Simulation summary

When hexagonal zirconium aluminum oxide Zr2AlO in P63/mmc is calculated with MACE-MPA-0 (machine-learned potential) (remark: doubtful: it relaxed to a cell whose proportions differ from the given one's by over 8%), the energy of formation is -1.38 eV per atom.

When monoclinic molybdenum tantalum tin selenide MoTa2SnSe8 in P2/m is calculated with rev-vdW-DF2, the energy of formation is -0.62 eV per atom.

We ran SevenNet-0 (machine-learned potential) on monoclinic cobalt gold indium antimonide CoAuInSb in P2/m and found that its energy of formation is -0.01 eV per atom.

When rhombohedral lead cadmium selenide Pb3CdSe4 in R-3m is calculated with PET-OMAD-S (machine-learned potential), the energy of formation is -0.51 eV per atom.